Computed values

## amorphous InGaZnO4 of low density (5.24 g/cm³), Zn atom (bonded to 4 O at 1.96 to 2.08 Å), defect-free, quenched sample 2
r2SCAN with semicore states results
remark: such values missed their lab check; a learned potential made the glass
⁶⁷Zn quadrupolar coupling constant C_Q: 26.9 MHz